First-principles data

BaCuIrO5 (P-1, #2); HSE06; calculated least direct gap: 1.29 eV
CaMnTeO6 (P312, #149); HSE06; calculated least direct gap: 4.36 eV; calculated band gap with spin-orbit coupling: 4.23 eV
C8H7ClO3 (P21, #4); HSE06; calculated least direct gap: 4.96 eV; calculated band gap with spin-orbit coupling: 4.96 eV
K3Sr2USe6 (C2/m, #12); HSE06; calculated least direct gap: 2.35 eV